Computed values

At the r²SCAN+rVV10 level, K5Se3 (I4/m) shows a computed smallest valence-to-conduction band separation at the same k-point of 1.02 eV.
According to r²SCAN, Er5Co2Te2 (Cmcm) (remark: 4f moments left out) has a d ln M/d ln V of 2.17 and a bulk modulus of 65.3 GPa.